scalar-relativistic LDA run on an isolated pair of neutral Mg and Al atoms, lowest electronic state found, spin-unrestricted (remark: unlike r2SCAN's) finished: net number of unpaired electrons at 2 Å = 1
transition-state theory on ωB97M-V//r²SCAN+rVV10 with a CCSD(T) cluster correction run on otherwise H-saturated Si(001)(2×1), reaction SiH2CH3* + H* → SiH2* + CH4(g) (elimination from an adsorbed fragment; the group's CH3 leaves with the other site's H) at the two atoms of one dimer (Si-SiH2CH3 and Si-H), 2.36 nm² cell (remark: not checked against measurements; may be too high, as the path was followed without spin) finished: log10(k/s⁻¹) at 400 °C = -10.1, log10(k/s⁻¹) at 600 °C = -4.8, log10(k/s⁻¹) at 800 °C = -1.5, log10(k/s⁻¹) at 1000 °C = 0.7
ωB97X-D3(BJ) run on gaseous InMeCl2, name: dichloro(methyl)indium finished: zero-point energy EZP = 1.041 eV, lowest harmonic vibrational frequency = 58 1/cm, highest vibrational frequency in the harmonic approximation = 3193 1/cm
RPBE on r²SCAN geometries run on RhAl in Pm-3m, slip by 1/2[1-11] on (110), under 3% compressive strain along the plane's normal, counting the work against that constant stress (remark: not checked against measurements; the energy rises all the way to the end) finished: unstable stacking fault energy γ_usf with relaxation only normal to the slip plane = 1503 mJ/m²
HSE06 on r²SCAN+rVV10 geometries run on wurtzite GaN with Gd on 16.7% of the cation sites, (0001) film at +3% biaxial strain, one quasi-random Ga40Gd8N48 cell, uniform polarization reversal through the layered hexagonal structure (remark: not checked against measurements) finished: energy barrier for polarization reversal = 347.0 meV per formula unit
ωB97M-V//ωB97X-D3(BJ) run on gaseous H finished: lowest-energy spin multiplicity = 2
transition-state theory on r²SCAN-D4//PBE0-D3(BJ) run on gas-phase reaction TaBr5 + H2 → TaHBr4 + HBr (remark: not checked against measurements; the saddle lies below the separated products) finished: log10 of the pseudo-first-order rate coefficient (s⁻¹) at 200 °C under 100 Pa of the co-reactant = -7.5, log10 of the pseudo-first-order rate coefficient (s⁻¹) at 300 °C under 100 Pa of the co-reactant = -5.5, log10 of the pseudo-first-order rate coefficient (s⁻¹) at 400 °C under 100 Pa of the co-reactant = -4.1
r²SCAN+rVV10//rev-vdW-DF2 run on SiIN(C(CH₃)(NCH₃))(CH₃) adsorbed on a cobalt/silicon-terminated CoSi(100) slab (remark: the same calculation in rev-vdW-DF2 missed its lab check; an adsorbate has partly split; close to its periodic image, so may depend on the cell's size; the slab's lower magnetic state isn't used) finished: ΔEf (references: CH₄(g), NH₃(g), SiH₄(g), HI(g), H₂(g)) = 1.18 eV